Calculated properties

When a neutral Pt vacancy in Sr2CaPt6PdB2 (P-1) (36-atom cell, from the pure elements) is calculated with r2SCAN+SOC (remark: doubtful: it includes the strain energy of another functional's geometry), the formation energy is 2.29 eV.
We ran DFT (r2SCAN) on the MoAl (100) surface (P4/nmm, tetragonal) (6.4 Å thick) and found that its density of states within about 0.2 eV of the Fermi level is 0.827 states/eV per atom.
When the Ra2AsI (11-20) surface (R-3m, rhombohedral) (4.9 Å thick) is calculated with HISS, the computed smallest direct gap is 1.660 eV.
We ran DFT (r2SCAN) on Sr3Pd7Ag2 (C2/m, monoclinic) and found that its lattice constant a is 9.600 Å, its lattice constant b is 5.542 Å and its lattice constant c is 9.525 Å.
We ran r2SCAN+SOC on the VTa2NbC4 (11-20) surface (R-3m, rhombohedral) (6.2 Å thick) (remark: doubtful: it includes the strain energy of another functional's geometry) and found that its surface energy is 3.33 J/m2.
We ran DFT (r2SCAN) on a neutral Ca monovacancy in Ca2Ni3P4 (P-4m2, tetragonal) (supercell of 36 atoms) and found that its mean outward shift of the defect site's first shell of neighbours is -0.028 Å and its largest shift of a host atom is 0.049 Å.
We ran AM05 on W on a lattice site in Zr (Fm-3m, cubic) (on 1 of 27 sublattice sites) (remark: doubtful: it includes the strain energy of another functional's geometry) and found that its substitution energy is 1.31 eV.
When the Fe3Ni8 (110) surface (C2/m, monoclinic) (9.5 Å thick) is calculated with HSE12s (remark: doubtful: it includes the strain energy of another functional's geometry), the surface energy is 1.35 J/m2.
We ran hybrid DFT (HSE06) on ordered Y2Si0.75Ge1.25O7 (P1, triclinic) and found that its elastic Debye temperature is 526.7 K.
When F substituting for Cl (6-fold site) in RbCl2 (I4/mmm) (1 in 20) is calculated with DFT (PBEsol), the computed widest gap near the Fermi level is 2.594 eV and the computed gap between filled and empty levels is 2.594 eV.
We ran hybrid DFT (HSE06) on L12 AgCu3 (Pm-3m) and found that its computed band gap is 0.00 eV.
We ran optB88-vdW on the (10-10) surface of Ca3PdIn3Ge2 (P-62m) (18.9 Å film) and found that its work function is 3.26 eV.
When the CoAgAl2 (110) surface (Fm-3m, cubic) (6.4 Å thick) is calculated with DFT (PBEsol), the density of states within about 0.2 eV of the Fermi level is 0.570 states/eV per atom.
When the MoCrC (11-20) surface (P3m1, trigonal) (5.9 Å thick) is calculated with DFT (r2SCAN) (remark: doubtful), the density of states within about 0.2 eV of the Fermi level is 0.746 states/eV per atom, the spin polarisation near the Fermi level is 4.78 % and the largest spin moment on one atom is 2.872 μB.
When Sb substituting for Bi in Pd6CuBi (P4/mmm) (1 in 4) is calculated with hybrid DFT (HSE06) (remark: doubtful: it includes the strain energy of another functional's geometry), the substitution energy is -0.59 eV.
When P incorporated on the Te sublattice in V3Te2 (I4/mmm, tetragonal) (on 1 of 10 sublattice sites) is calculated with MACE-MPA-0 (machine-learned potential) (remark: doubtful: it includes the strain energy of another functional's geometry), the substitution energy is -0.51 eV.
When a neutral Si-on-Ge antisite in GeSi2 (I41/amd) (30-atom cell, Ge-rich) is calculated with hybrid DFT (HSE06) (remark: doubtful: it includes the strain energy of another functional's geometry), the formation energy is -0.05 eV.
We ran SOGGA on NiAl4 (I4/mmm) and found that its volume is 14.4 Å³/atom.
When the Y3RhPd2In2Sn (010) surface (Amm2, orthorhombic) (6.6 Å thick) is calculated with PET-OMat-S (machine-learned potential), the surface energy is 1.20 J/m2.
When a neutral Hg-on-S antisite defect (next to 3 Cd and 1 Hg) in ordered Cd0.875Hg0.125S0.25Se0.75 (P3m1, trigonal) (32-site supercell, all Δμ = 0 relative to the elemental phases) is calculated with WC (remark: doubtful: it includes the strain energy of another functional's geometry), the formation energy is 3.43 eV.
When Bi incorporated on the Ru sublattice (next to 8 Ru and 6 Si) in Ru5Si3 (Pbam, orthorhombic) (on 1 of 20 sublattice sites) is calculated with DFT (r2SCAN), the density of states within about 0.4 eV of the Fermi level is 0.556 states/eV per atom.
When the (100) surface of In2AsSb (P4/nmm) (5.7 Å film) is calculated with DFT (r2SCAN) (remark: doubtful), the density of states within about 0.2 eV of the Fermi level is 0.410 states/eV per atom.
We ran DFT (r2SCAN) on the CsThS2F (010) surface (P2_1/m, monoclinic) (10.4 Å thick) and found that its ionization energy is 4.52 eV.
When the Ge2Si2C (010) surface (Cm, monoclinic) (3.6 Å thick) is calculated with r2SCAN+rVV10, the ionization energy is 5.03 eV.